Calculated properties

| formula | case | functional | remark | result |
|---|---|---|---|---|
| Al2O3 on (0001)-oriented GaN | O atom (bonded to 3 Al at 1.73 to 1.90 Å; 4.3 Å from the defect's centre; 2.9 Å into the amorphous Al2O3 from the interface at the Ga face (0001) of GaN) at interstitial H (charge -1; 3.3 Å into the amorphous Al2O3 from the interface at the Ga face (0001) of GaN) in a stack | HSE06 ΔSCF | atoms' shifts narrowly missed their lab check; one small model of the interface; the glass has partly ordered; includes a wider rearrangement of the stack | O 1s CLS vs. mean BE inside defect-free a-Al2O3 -0.73 eV |
| amorphous SiO2 film with TiN(001) top and bottom electrodes and 1.7 × 10¹⁴ cm⁻² of extra oxygen | O atom (bonded to 2 Si at 1.68 to 1.71 Å and 1 Ti at 2.54 Å; 2.3 Å from the defect's centre; 2.3 Å into the amorphous SiO2 from the electrode's outer plane) at an O vacancy (2.0 Å into the amorphous SiO2 from the electrode's outer plane) in a stack | LAK ΔSCF on r2SCAN geometries | atoms' shifts narrowly missed their lab check; one small model of the interface | O 1s CLS vs. the same atom with the defect absent -0.29 eV |
| non-crystalline Ga-Zn oxide of metal composition Ga:Zn = 5:1 | O atom (of a hydroxyl; neighbours Ga at 1.99 Å (which has 5 O), Zn at 2.09 Å (5 O); H at 0.974 Å; 0.97 Å from the defect) at interstitial H (charge -1; as a hydroxyl; nearest metals Ga at 2.5 Å, Ga at 2.5 Å, Ga at 2.5 Å, Zn at 2.6 Å and Ga at 3.2 Å) | r2SCAN ΔSCF | a learned potential made the glass; metals trap two of the electrons; without the cell's charged background, about 0.2 eV higher per unit of positive charge | O 1s core-level shift (CLS) from the mean O binding energy in the pristine film 0.60 eV |
| amorphous Al2O3 on amorphous SiO2 | O atom (bonded to 3 Al at 1.81 to 1.95 Å; 2.0 Å from the defect's centre; 3.0 Å into the amorphous Al2O3 from the interface) at an O vacancy (charge +2; 3.7 Å into the amorphous Al2O3 from the interface) in a stack | PBEsol ΔSCF on HSE06 geometries | atoms' shifts narrowly missed their lab check; one small model of the interface; includes a wider rearrangement of the stack | O 1s CLS vs. the same atom with the defect absent 1.32 eV; O 1s binding-energy shift excluding final-state screening, vs. the same atom with no defect 1.49 eV; final-state relaxation contribution to the O 1s BE shift vs. the same atom with no defect -0.17 eV |